HSE06, with r2SCAN's spin-orbit correction run on Cu2MgSnTe4 in I-42m finished: calculated bandgap of the photodiode absorber = 0.83 eV
HSE06, with r2SCAN's spin-orbit correction run on AlZn2AgTe4 in No. 121 finished: calculated bandgap of the photodiode absorber = 1.77 eV
HSE06, with r2SCAN's spin-orbit correction and a shift set by hand run on half-Heusler PdYSb in No. 216, wavelength: 580, thickness: 600, diameter: 10, bias: 0.5, gap: HSE06, bands: semilocal, shift: 0.11 (remark: with an input set by hand) finished: calculated bandgap of the photodiode absorber = 0.47 eV
HSE06, with r2SCAN's spin-orbit correction run on Hg4Ag5P8Cl5 in No. 12 finished: calculated bandgap of the photodiode absorber = 1.93 eV